r2SCAN+rVV10 run on α-quartz SiO₂(0001) with a geminal silanol density of 9.7 nm⁻², C atom (in a molecule with no bond to the surface; bonded to 2 O and C) of intact adsorbed acetic acid, surface coverage 0.70 nm⁻² finished: minimum C–O bond length = 1.23 Å, max. C-O bond distance = 1.31 Å, d(C–C) = 1.49 Å, height along the surface normal, measured from the adsorbate-free slab's topmost heavy atom = 2.1 Å